Computed values

chalcopyrite GaCuTe2 (I-42d) (under uniaxial strain of -0.75% in the [001] direction) was studied in PBE, where its energy relative to the unstrained cell equals 0.226 meV/atom and its uniaxial stress, positive in tension equals -0.324 GPa.

SnMnNSb (P3m1) was studied in r2SCAN, where its magnetic moment equals 0.77 μB per atom.

Within LDA, ordered Cd0.5Hg0.5O (P4/mmm) is found to have a density of states within about 0.2 eV of the Fermi level of 0.180 states/eV per atom and a mean Fermi velocity of 3.582 10⁵ m/s.

ordered Ge1.5Si1.5N4 (Pm) (6 GPa) was studied in PBEsol, where its volume equals 11.1 Å³ per atom.

CrSrO2 (P4/mmm) was studied in PBE, where its formation energy equals -2.18 eV per atom.

Within r2SCAN, Hf2ScKO6 (Amm2) is found to have a formation energy of -3.45 eV per atom.

Y2ScInN4 (Pmmm) was studied in TPSS, where its hole mass (harmonic mean over directions) equals 0.337 m_e.

TaFeS4 (P-6m2) (+1.5% equibiaxial strain in (0001)) was studied in PBE+D3(BJ), where its density of states within about 0.2 eV of the Fermi level equals 0.655 states/eV per atom, its spin polarisation near the Fermi level equals -17.71 %, its largest spin moment on one atom equals 1.554 μB, its energy relative to the unstrained cell equals 4.954 meV/atom and its mean in-plane stress, positive in tension equals 3.053 GPa.